{"compound": "GaAs(100)-(2×2), ending in As dimers with one H each", "system": "surface As atom (bonded to 2 Ga and As; level with the surface's top heavy atom; one of 4 alike)", "method": "r2SCAN ΔSCF on r2SCAN+rVV10 geometries", "remark": "its lab check passed, but had no case like this; its calibration, in a metal, may not carry over", "As 3d5/2 binding energy (referenced to the vacuum level, calibrated to one measured line) [eV]": 45.59}